I-transfer step from adsorbed CH3I to the Ir(111) surface, CH3I* → CH3* + I*
functional: r2SCAN+rVV10//rev-vdW-DF2
remark: the same calculation in rev-vdW-DF2 missed its lab check
Ea from the adsorbed reactant: 0.50 eV
transition-state energy relative to the gas-phase reactant: -0.76 eV

CH3N(CH3)CHCH(CH3)O on Si-terminated NiSi2(111)
functional: rev-vdW-DF2
net QTAIM charge on the adsorbate: -1.13 e
change in work function due to adsorption of one adsorbate per 1.15 nm²: -0.61 eV
highest harmonic vibrational frequency of the adsorbate: 3045 cm⁻¹